Calculated properties

N12 run on BeCdO2 (Pmc21) finished: relative total energy (Pmn21 phase taken as zero) = -23.07 meV per atom
HSE run on ZrTiSi2 (Pmc21) (remark: doubtful: it includes the strain energy of another functional's geometry) finished: relative total energy (Pmn21 phase taken as zero) = 24.14 meV per atom